Compound; Symmetry; Functional; Result
cesium tantalum oxide (Cs3TaO4); Pnma, orthorhombic; r²SCAN; "modulus of rigidity 8 GPa; Young's modulus E 21 GPa"
Y18Cu6TiSi5S42; R3, rhombohedral; r2SCANh; volume per atom 20.1 Å³/atom